With r2SCAN meta-GGA, we obtain for tetragonal ordered MgSe0.5S0.5 (I-42d, tetragonal) (T = 300 K) an a-axis κph within one 100 nm crystallite of 7.0 W m⁻¹ K⁻¹, a lattice thermal conductivity along the b axis within a single 100 nm grain of 7.0 W m⁻¹ K⁻¹ and a lattice contribution to the thermal conductivity along c within one grain of size 100 nm of 6.8 W m⁻¹ K⁻¹.

With r2SCAN meta-GGA, we obtain for orthorhombic SrTb2S4 (Pnma, orthorhombic) (T = 300 K) an a-axis κph within one 100 nm crystallite of 0.87 W m⁻¹ K⁻¹, a lattice thermal conductivity along the b axis within a single 100 nm grain of 2.5 W m⁻¹ K⁻¹ and a lattice contribution to the thermal conductivity along c within one grain of size 100 nm of 1.2 W m⁻¹ K⁻¹.

Calculations on rhombohedral YBiFe2O6 (R3, rhombohedral) (T = 300 K) with r2SCAN+U yield an a-axis κph within one 100 nm crystallite of 2.6 W m⁻¹ K⁻¹, a lattice thermal conductivity along the b axis within a single 100 nm grain of 2.6 W m⁻¹ K⁻¹ and a lattice contribution to the thermal conductivity along c within one grain of size 100 nm of 2.2 W m⁻¹ K⁻¹.

With r2SCAN+rVV10, we obtain for triclinic RbSnSe2S (P-1, triclinic) (T = 300 K) an a-axis κph within one 100 nm crystallite of 0.88 W m⁻¹ K⁻¹, a lattice thermal conductivity along the b axis within a single 100 nm grain of 0.36 W m⁻¹ K⁻¹ and a lattice contribution to the thermal conductivity along c within one grain of size 100 nm of 0.61 W m⁻¹ K⁻¹.

Calculations on orthorhombic La4SiO8 (Pnma, orthorhombic) (T = 600 K) with r2SCAN meta-GGA yield an a-axis κph within one 100 nm crystallite of 1.0 W m⁻¹ K⁻¹, a lattice thermal conductivity along the b axis within a single 100 nm grain of 1.4 W m⁻¹ K⁻¹ and a lattice contribution to the thermal conductivity along c within one grain of size 100 nm of 1.6 W m⁻¹ K⁻¹.

With r2SCAN meta-GGA, we obtain for monoclinic Ca2InNbO6 (P21/c, monoclinic) (T = 600 K) an a-axis κph within one 100 nm crystallite of 2.3 W m⁻¹ K⁻¹, a lattice thermal conductivity along the b axis within a single 100 nm grain of 2.2 W m⁻¹ K⁻¹ and a lattice contribution to the thermal conductivity along c within one grain of size 100 nm of 2.3 W m⁻¹ K⁻¹.

With r2SCAN+rVV10, we obtain for orthorhombic Rb2PrCl5 (Pnma, orthorhombic) (T = 300 K) an a-axis κph within one 100 nm crystallite of 0.48 W m⁻¹ K⁻¹, a lattice thermal conductivity along the b axis within a single 100 nm grain of 0.85 W m⁻¹ K⁻¹ and a lattice contribution to the thermal conductivity along c within one grain of size 100 nm of 0.52 W m⁻¹ K⁻¹.

Calculations on hexagonal GdUH2I4 (P-6m2, hexagonal) (T = 300 K) with r2SCAN+rVV10 yield an a-axis κph within one 100 nm crystallite of 5.2 W m⁻¹ K⁻¹, a lattice thermal conductivity along the b axis within a single 100 nm grain of 5.2 W m⁻¹ K⁻¹ and a lattice contribution to the thermal conductivity along c within one grain of size 100 nm of 0.37 W m⁻¹ K⁻¹.

With r2SCAN+U, we obtain for rhombohedral FeGaF6 (R-3, rhombohedral) (T = 600 K) an a-axis κph within one 100 nm crystallite of 3.3 W m⁻¹ K⁻¹, a lattice thermal conductivity along the b axis within a single 100 nm grain of 3.3 W m⁻¹ K⁻¹ and a lattice contribution to the thermal conductivity along c within one grain of size 100 nm of 4.4 W m⁻¹ K⁻¹.

With r2SCAN meta-GGA, we obtain for KAl(CO3)2 (R-3) (at 600 K) an a-axis κph within one 100 nm crystallite of 3.2 W m⁻¹ K⁻¹, a lattice thermal conductivity along the b axis within a single 100 nm grain of 3.2 W m⁻¹ K⁻¹ and a lattice contribution to the thermal conductivity along c within one grain of size 100 nm of 0.79 W m⁻¹ K⁻¹.

Calculations on AgMnSnS4 (Imma) (at 600 K) with r2SCAN meta-GGA yield an a-axis κph within one 100 nm crystallite of 0.96 W m⁻¹ K⁻¹, a lattice thermal conductivity along the b axis within a single 100 nm grain of 1.1 W m⁻¹ K⁻¹ and a lattice contribution to the thermal conductivity along c within one grain of size 100 nm of 0.75 W m⁻¹ K⁻¹.

Calculations on tetragonal HfP2S6 (P42/m, tetragonal) (T = 300 K) with r2SCAN meta-GGA yield an a-axis κph within one 100 nm crystallite of 0.88 W m⁻¹ K⁻¹, a lattice thermal conductivity along the b axis within a single 100 nm grain of 0.88 W m⁻¹ K⁻¹ and a lattice contribution to the thermal conductivity along c within one grain of size 100 nm of 1.0 W m⁻¹ K⁻¹.

Calculations on orthorhombic Sr2MnGaO5 (Ima2, orthorhombic) (T = 600 K) with r2SCAN+U yield an a-axis κph within one 100 nm crystallite of 1.6 W m⁻¹ K⁻¹, a lattice thermal conductivity along the b axis within a single 100 nm grain of 1.8 W m⁻¹ K⁻¹ and a lattice contribution to the thermal conductivity along c within one grain of size 100 nm of 2.1 W m⁻¹ K⁻¹.

Calculations on monoclinic SbTeSe (C2/m, monoclinic) (T = 300 K) with r2SCAN+rVV10 yield an a-axis κph within one 100 nm crystallite of 0.64 W m⁻¹ K⁻¹, a lattice thermal conductivity along the b axis within a single 100 nm grain of 1.6 W m⁻¹ K⁻¹ and a lattice contribution to the thermal conductivity along c within one grain of size 100 nm of 0.57 W m⁻¹ K⁻¹.

With r2SCAN+rVV10, we obtain for rhombohedral CaIn2P2 (R-3m, rhombohedral) (T = 300 K) an a-axis κph within one 100 nm crystallite of 4.1 W m⁻¹ K⁻¹, a lattice thermal conductivity along the b axis within a single 100 nm grain of 4.1 W m⁻¹ K⁻¹ and a lattice contribution to the thermal conductivity along c within one grain of size 100 nm of 3.3 W m⁻¹ K⁻¹.

With r2SCAN+rVV10, we obtain for monoclinic NiPdS4 (C2/c, monoclinic) (T = 600 K) an a-axis κph within one 100 nm crystallite of 3.2 W m⁻¹ K⁻¹, a lattice thermal conductivity along the b axis within a single 100 nm grain of 0.42 W m⁻¹ K⁻¹ and a lattice contribution to the thermal conductivity along c within one grain of size 100 nm of 2.9 W m⁻¹ K⁻¹.

With r2SCAN meta-GGA, we obtain for trigonal ZnHfN2 (P3m1, trigonal) (T = 300 K) an a-axis κph within one 100 nm crystallite of 6.8 W m⁻¹ K⁻¹, a lattice thermal conductivity along the b axis within a single 100 nm grain of 6.8 W m⁻¹ K⁻¹ and a lattice contribution to the thermal conductivity along c within one grain of size 100 nm of 3.3 W m⁻¹ K⁻¹.

With r2SCAN meta-GGA, we obtain for monoclinic CuTi2O5 (C2/c, monoclinic) (T = 600 K) an a-axis κph within one 100 nm crystallite of 2.7 W m⁻¹ K⁻¹, a lattice thermal conductivity along the b axis within a single 100 nm grain of 2.8 W m⁻¹ K⁻¹ and a lattice contribution to the thermal conductivity along c within one grain of size 100 nm of 3.6 W m⁻¹ K⁻¹.

With r2SCAN+rVV10, we obtain for monoclinic ordered SnSe0.5S0.5 (P21/m, monoclinic) (T = 300 K) an a-axis κph within one 100 nm crystallite of 1.0 W m⁻¹ K⁻¹, a lattice thermal conductivity along the b axis within a single 100 nm grain of 2.4 W m⁻¹ K⁻¹ and a lattice contribution to the thermal conductivity along c within one grain of size 100 nm of 0.67 W m⁻¹ K⁻¹.

Calculations on BaNi2S4 (P21/m) (at 600 K) with r2SCAN meta-GGA yield an a-axis κph within one 100 nm crystallite of 2.0 W m⁻¹ K⁻¹, a lattice thermal conductivity along the b axis within a single 100 nm grain of 2.7 W m⁻¹ K⁻¹ and a lattice contribution to the thermal conductivity along c within one grain of size 100 nm of 1.2 W m⁻¹ K⁻¹.

Calculations on monoclinic AgS2 (C2/m, monoclinic) (T = 600 K) with r2SCAN+rVV10 yield an a-axis κph within one 100 nm crystallite of 0.85 W m⁻¹ K⁻¹, a lattice thermal conductivity along the b axis within a single 100 nm grain of 2.6 W m⁻¹ K⁻¹ and a lattice contribution to the thermal conductivity along c within one grain of size 100 nm of 0.53 W m⁻¹ K⁻¹.

With r2SCAN meta-GGA, we obtain for tetragonal MgGaRhO4 (P4122, tetragonal) (T = 300 K) an a-axis κph within one 100 nm crystallite of 11 W m⁻¹ K⁻¹, a lattice thermal conductivity along the b axis within a single 100 nm grain of 11 W m⁻¹ K⁻¹ and a lattice contribution to the thermal conductivity along c within one grain of size 100 nm of 11 W m⁻¹ K⁻¹.

With r2SCAN meta-GGA, we obtain for orthorhombic CuGaTeS (I212121, orthorhombic) (T = 300 K) an a-axis κph within one 100 nm crystallite of 2.8 W m⁻¹ K⁻¹, a lattice thermal conductivity along the b axis within a single 100 nm grain of 3.0 W m⁻¹ K⁻¹ and a lattice contribution to the thermal conductivity along c within one grain of size 100 nm of 2.4 W m⁻¹ K⁻¹.

Calculations on rhombohedral lithium hexafluoroarsenate(V) (LiAsF6) (R-3, rhombohedral) (T = 300 K) with r2SCAN meta-GGA yield an a-axis κph within one 100 nm crystallite of 1.7 W m⁻¹ K⁻¹, a lattice thermal conductivity along the b axis within a single 100 nm grain of 1.7 W m⁻¹ K⁻¹ and a lattice contribution to the thermal conductivity along c within one grain of size 100 nm of 1.9 W m⁻¹ K⁻¹.